DFT results

Formula, Symmetry, Case, Functional, Remark, Substitution energy E_sub [eV]
KFe2As2, I4/mmm, "Pt substituting for Fe, 1 in 10", PBEsol, -, -0.67
ScAl2N3, "P-3m1, no. 164", "substitutional oxygen impurity at the nitrogen site (O_N) (next to 1 Al and 4 Sc), 1 in 18", PW91, doubtful: it includes the strain energy of another functional's geometry, -2.28
GaAl3N4, "P-42m, no. 111", "substitutional lead impurity at the gallium site (Pb_Ga), under -3% of biaxial strain in the (001) plane, 1 in 4", LDA, doubtful: it includes the strain energy of another functional's geometry, 5.17
InAl2As3, "C222, no. 21", "substitutional germanium impurity at the arsenic site (Ge_As) (next to 3 Al and 1 In), 1 in 12", WC, doubtful: it includes the strain energy of another functional's geometry, 1.50
calcite-type scandium orthoborate, "R-3c, no. 167", "substitutional germanium impurity at the boron site (Ge_B), 1 in 8", vdW-DF-C09, doubtful: it includes the strain energy of another functional's geometry, 4.93
BaSrSi4, "P2/m, no. 10", "substitutional aluminum impurity at the silicon site (Al_Si) (site 1 of 2), 1 in 16", SevenNet-0 (machine-learned potential), -, -0.09
Ta3AlC2, P63/mmc, "Si substituting for Al, 1 in 8", LDA, -, 0.23
NaCaHSiO4, "P21, no. 4", "substitutional lithium impurity at the sodium site (Li_Na), 1 in 4", MACE-MPA-0 (machine-learned potential), -, -0.19